First-principles data

Crystal; Case; Functional; Remark; In_Rh–V_Rh pair migration barrier along [-101] [eV]; In_Rh–V_Rh pair migration barrier along [1-21] [eV]
In diffusion along the coincidence-site-lattice interface between Rh(111) and O-terminated α-quartz SiO2(0001); domain-matched at 13:4 surface unit cells, 13.9° twist, SiO2 carrying strains of -1.5% and -1.5%; DFT-PBEsol; "the same calculation in r2SCAN missed its lab check; an idealized interface"; 2.71; 2.71